Simulation summary

Crystal & Case & Functional & Remark & ΔE of fission into supported clusters of size 2 and 2 [eV] \\
\hline
adsorbed Ru4 cluster on the basal plane of monolayer 1T-SnS$_2$ & lowest-energy isomer identified, without surface reaction & HSE06+D3(BJ)//r2SCAN+rVV10 & the same calculation in r2SCAN+rVV10 missed its lab check; a much lower form may have been missed; rests on an intact structure that is metastable against reacting with the surface; the program warned about an electronic state; the flat form isn't level & 5.46 \\
Mn_4 cluster on 1L-WS$_2$ & lowest-energy isomer identified, without surface reaction & rev-vdW-DF2 & the same calculation in r2SCAN+rVV10 missed its lab check; rests on an intact structure that is metastable against reacting with the surface & 2.52 \\
Ru_4 cluster on 1L-MoSe$_2$ & lowest-energy isomer identified, without surface reaction & GGA-PBEsol & the same calculation in r2SCAN+rVV10 missed its lab check; rests on an intact structure that is metastable against reacting with the surface & 4.59 \\
Ir_4 cluster on 1L-WSe$_2$ & lowest-energy isomer identified, without surface reaction & r2SCAN+rVV10 & this method missed its lab check; rests on an intact structure that is metastable against reacting with the surface & 3.56 \\
4-atom Ni cluster on TiN(111) capped by 1 ML O occupying the N sites of the following layer & lowest-energy isomer identified, without surface reaction & r2SCAN+rVV10 & this method missed its lab check; rests on an intact structure that is metastable against reacting with the surface; an idealized termination & 2.28 \\
Rh_4/ZnO(10$\bar{1}$0) (wurtzite, bare surface) & lowest-energy isomer identified, without surface reaction & rev-vdW-DF2 & the same calculation in r2SCAN+rVV10 missed its lab check; rests on an intact structure that is metastable against reacting with the surface; its magnetic state differs between methods & 2.16 \\